Simulation summary

When vacancy-mediated migration of palladium in orthorhombic dinickel silicide (Ni2Si) in Pnma, #62 (on Ni's site, paired with a vacancy of Ni, axes b < a < c, rich limits set by the pure elements or spontaneous vacancies, ignoring other compounds) is calculated with DFT-r2SCAN (remark: this method missed its lab check; diffusion in real samples may be far faster), the Q with thermal equilibrium vacancies (Ni-rich limit) is 2.43 eV and the Q with thermal equilibrium vacancies (Si-rich limit) is 1.64 eV. We ran RPBE on r2SCAN geometries on Mo migration by the vacancy mechanism in OsAl in Pm-3m (starting from Mo on Os's site and a vacancy of Os, whose lowest pair has Mo moved to Al's site, rich limits set by the pure elements or spontaneous vacancies, ignoring other compounds) (remark: the same calculation in r2SCAN missed its lab check; an upper bound; diffusion in real samples may be far faster) and found that its Q with thermal equilibrium vacancies (Os-rich limit) is 3.78 eV and its Q with thermal equilibrium vacancies (Al-rich limit) is 3.06 eV. We ran RPBE on r2SCAN geometries on vacancy-mediated migration of tin in tetragonal Ru2Al3 in I4/mmm, #139 (on Al's site, paired with a vacancy of Al, rich limits set by the pure elements or spontaneous vacancies, ignoring other compounds) (remark: the same calculation in r2SCAN missed its lab check; an upper bound; diffusion in real samples may be far faster) and found that its Q with thermal equilibrium vacancies (Ru-rich limit) is 2.81 eV and its Q with thermal equilibrium vacancies (Al-rich limit) is 3.93 eV. We ran RPBE on r2SCAN geometries on vacancy-mediated migration of vanadium in trigonal tantalum hemicarbide (Ta2C) in P-3m1, #164 (on Ta's site, paired with a vacancy of Ta, rich limits set by the pure elements or spontaneous vacancies, ignoring other compounds) (remark: the same calculation in r2SCAN missed its lab check; diffusion in real samples may be far faster) and found that its Q with thermal equilibrium vacancies (Ta-rich limit) is 8.23 eV and its Q with thermal equilibrium vacancies (C-rich limit) is 7.24 eV. We ran optB86b-vdW on r2SCAN geometries on vacancy-mediated migration of palladium in hexagonal Ta2AlC in P63/mmc, #194 (on Al's site, paired with a vacancy of Al) (remark: the same calculation in r2SCAN missed its lab check; diffusion in real samples may be far faster) and found that its activation energy of diffusion with equilibrium vacancies, referenced to bulk Al is 3.75 eV. We ran RPBE on r2SCAN geometries on vacancy-mediated migration of iron in cubic hafnium carbide (HfC) in Fm-3m, #225 (on Hf's site, paired with a vacancy of Hf, rich limits set by the pure elements or spontaneous vacancies, ignoring other compounds) (remark: the same calculation in r2SCAN missed its lab check; a lower path may be missing; diffusion in real samples may be far faster) and found that its Q with thermal equilibrium vacancies (Hf-rich limit) is 10.09 eV and its Q with thermal equilibrium vacancies (C-rich limit) is 8.97 eV. We ran PBEsol on r2SCAN geometries on Au migration by the vacancy mechanism in Ti2AlC in P63/mmc (on Al's site, paired with a vacancy of Al) (remark: the same calculation in r2SCAN missed its lab check; diffusion in real samples may be far faster) and found that its activation energy of diffusion with equilibrium vacancies, referenced to bulk Al is 3.74 eV. When vacancy-mediated migration of palladium in cubic titanium carbide (TiC) in Fm-3m, #225 (on C's site, paired with a vacancy of C, rich limits set by the pure elements or spontaneous vacancies, ignoring other compounds) is calculated with optB86b-vdW on r2SCAN geometries (remark: the same calculation in r2SCAN missed its lab check; diffusion in real samples may be far faster), the Q with thermal equilibrium vacancies (Ti-rich limit) is 2.58 eV and the Q with thermal equilibrium vacancies (C-rich limit) is 3.45 eV. We ran PBEsol on r2SCAN geometries on vacancy-mediated migration of bismuth in hexagonal osmium (Os) in P63/mmc, #194 (on Os's site, paired with a vacancy of Os) (remark: the same calculation in r2SCAN missed its lab check on differences between solutes) and found that its Ea for diffusion, equilibrium cv is 5.77 eV and its activation energy of diffusion at a fixed vacancy concentration is 2.29 eV. When V migration by the vacancy mechanism in NbC in Fm-3m (on Nb's site, paired with a vacancy of Nb, rich limits set by the pure elements or spontaneous vacancies, ignoring other compounds) is calculated with optB86b-vdW on r2SCAN geometries (remark: the same calculation in r2SCAN missed its lab check; diffusion in real samples may be far faster), the Q with thermal equilibrium vacancies (Nb-rich limit) is 8.11 eV and the Q with thermal equilibrium vacancies (C-rich limit) is 7.98 eV. When vacancy-mediated migration of zirconium in cubic platinum dialuminide (PtAl2) in Fm-3m, #225 (on Al's site, paired with a vacancy of Al, rich limits set by the pure elements or spontaneous vacancies, ignoring other compounds) is calculated with DFT-r2SCAN (remark: this method missed its lab check; diffusion in real samples may be far faster), the Q with thermal equilibrium vacancies (Pt-rich limit) is 1.83 eV and the Q with thermal equilibrium vacancies (Al-rich limit) is 3.28 eV. When vacancy-mediated migration of beryllium in cubic titanium nitride (TiN) in Fm-3m, #225 (on Ti's site, paired with a vacancy of Ti, rich limits set by the pure elements or spontaneous vacancies, ignoring other compounds) is calculated with RPBE on r2SCAN geometries (remark: the same calculation in r2SCAN missed its lab check; diffusion in real samples may be far faster), the Q with thermal equilibrium vacancies (Ti-rich limit) is 4.41 eV and the Q with thermal equilibrium vacancies (N-rich limit) is 2.65 eV. We ran DFT-r2SCAN on vacancy-mediated migration of zirconium in cubic RuTi in Pm-3m, #221 (starting from Zr on Ru's site and a vacancy of Ru, whose lowest pair has Zr moved to Ti's site, rich limits set by the pure elements or spontaneous vacancies, ignoring other compounds) (remark: this method missed its lab check; a structure wasn't relaxed in its final electronic state; may not be converged with the cell's size; an upper bound; diffusion in real samples may be far faster) and found that its Q with thermal equilibrium vacancies (Ru-rich limit) is 6.70 eV and its Q with thermal equilibrium vacancies (Ti-rich limit) is 5.00 eV. When vacancy-mediated migration of zirconium in tetragonal niobium trialuminide (NbAl3) in I4/mmm, #139 (on Al's site, paired with a vacancy of Al, rich limits set by the pure elements or spontaneous vacancies, ignoring other compounds) is calculated with DFT-r2SCAN (remark: this method missed its lab check; diffusion in real samples may be far faster), the Q with thermal equilibrium vacancies (Nb-rich limit) is 3.08 eV and the Q with thermal equilibrium vacancies (Al-rich limit) is 3.72 eV. When vacancy-mediated migration of silicon in tetragonal iridium oxide (IrO2) in P42/mnm, #136 (on Ir's site, paired with a vacancy of Ir, rich limits set by the pure elements or spontaneous vacancies, ignoring other compounds) is calculated with optB86b-vdW on r2SCAN geometries (remark: the same calculation in r2SCAN missed its lab check; diffusion in real samples may be far faster), the Q with thermal equilibrium vacancies (Ir-rich limit) is 7.08 eV and the Q with thermal equilibrium vacancies (O-rich limit) is 4.25 eV. When vacancy-mediated migration of palladium in hexagonal tantalum nitride (TaN) in P-62m, #189 (on Ta's site, paired with a vacancy of Ta, rich limits set by the pure elements or spontaneous vacancies, ignoring other compounds) is calculated with optB86b-vdW on r2SCAN geometries (remark: the same calculation in r2SCAN missed its lab check; may not be converged with the cell's size; diffusion in real samples may be far faster), the Q with thermal equilibrium vacancies (Ta-rich limit) is 6.51 eV and the Q with thermal equilibrium vacancies (N-rich limit) is 3.83 eV. When Zr migration by the vacancy mechanism in Ni3Si in Pm-3m (on Ni's site, paired with a vacancy of Ni, rich limits set by the pure elements or spontaneous vacancies, ignoring other compounds) is calculated with DFT-r2SCAN (remark: this method missed its lab check; diffusion in real samples may be far faster), the Q with thermal equilibrium vacancies (Ni-rich limit) is 2.23 eV and the Q with thermal equilibrium vacancies (Si-rich limit) is 1.65 eV. When Y migration by the vacancy mechanism in IrSi in Pnma (on Ir's site, paired with a vacancy of Ir, axes b < a < c, rich limits set by the pure elements or spontaneous vacancies, ignoring other compounds) is calculated with optB86b-vdW on r2SCAN geometries (remark: the same calculation in r2SCAN missed its lab check; the whole cell distorts, so it may depend on the cell's size; an upper bound; diffusion in real samples may be far faster), the Q with thermal equilibrium vacancies (Ir-rich limit) is 3.36 eV and the Q with thermal equilibrium vacancies (Si-rich limit) is 2.06 eV. We ran DFT-r2SCAN on vacancy-mediated migration of rhodium in cubic tungsten (W) in Pm-3n, #223 (on W's site, paired with a vacancy of W) (remark: this method missed its lab check on differences between solutes) and found that its Ea for diffusion, equilibrium cv is 6.85 eV and its activation energy of diffusion at a fixed vacancy concentration is 3.09 eV. We ran DFT-r2SCAN on vacancy-mediated migration of iron in tetragonal tungsten disilicide (WSi2) in I4/mmm, #139 (on W's site, paired with a vacancy of W, rich limits set by the pure elements or spontaneous vacancies, ignoring other compounds) (remark: this method missed its lab check; may not be converged with the cell's size; an upper bound; diffusion in real samples may be far faster) and found that its Q with thermal equilibrium vacancies (W-rich limit) is 10.24 eV and its Q with thermal equilibrium vacancies (Si-rich limit) is 9.30 eV. We ran RPBE on r2SCAN geometries on vacancy-mediated migration of cadmium in cubic Mo3Al in Pm-3n, #223 (on Mo's site, paired with a vacancy of Mo, rich limits set by the pure elements or spontaneous vacancies, ignoring other compounds) (remark: the same calculation in r2SCAN missed its lab check; an upper bound; diffusion in real samples may be far faster) and found that its Q with thermal equilibrium vacancies (Mo-rich limit) is 5.27 eV and its Q with thermal equilibrium vacancies (Al-rich limit) is 4.97 eV. When vacancy-mediated migration of zirconium in hexagonal pentatitanium trisilicide (Ti5Si3) in P63/mcm, #193 (on Ti's site, paired with a vacancy of Ti, rich limits set by the pure elements or spontaneous vacancies, ignoring other compounds) is calculated with optB86b-vdW on r2SCAN geometries (remark: the same calculation in r2SCAN missed its lab check; a structure wasn't relaxed in its final electronic state; diffusion in real samples may be far faster), the Q with thermal equilibrium vacancies (Ti-rich limit) is 5.60 eV and the Q with thermal equilibrium vacancies (Si-rich limit) is 4.36 eV. We ran RPBE on r2SCAN geometries on vacancy-mediated migration of osmium in trigonal Ni2Al3 in P-3m1, #164 (on Al's site, paired with a vacancy of Al, rich limits set by the pure elements or spontaneous vacancies, ignoring other compounds) (remark: the same calculation in r2SCAN missed its lab check; diffusion in real samples may be far faster) and found that its Q with thermal equilibrium vacancies (Ni-rich limit) is 2.89 eV and its Q with thermal equilibrium vacancies (Al-rich limit) is 3.88 eV. When vacancy-mediated migration of copper in orthorhombic titanium monosilicide (TiSi) in Pnma, #62 (on Si's site, paired with a vacancy of Si, axes b < c < a, rich limits set by the pure elements or spontaneous vacancies, ignoring other compounds) is calculated with PBEsol on r2SCAN geometries (remark: the same calculation in r2SCAN missed its lab check; an upper bound; diffusion in real samples may be far faster), the Q with thermal equilibrium vacancies (Ti-rich limit) is 4.20 eV and the Q with thermal equilibrium vacancies (Si-rich limit) is 5.90 eV.